Calculated properties

r2SCAN predicts that VB [Pnma] has an interband ε2 (3 eV) of 18 and an interband ε2 (5 eV) of 13.